Calculated properties

At the r2SCAN level, monoclinic BaAu4 in C2/m shows a heat of formation of -0.5 eV atom⁻¹.
According to r2SCAN+U, orthorhombic RbPuRuO6 in Imma has a heat of formation of -2.0 eV atom⁻¹.
According to r2SCAN, tetragonal Zr2Rh5InB2 in P4/mbm has a heat of formation of -0.8 eV atom⁻¹.
At the r2SCAN level, monoclinic Ba2InGe3 in Cm shows a heat of formation of -0.6 eV atom⁻¹.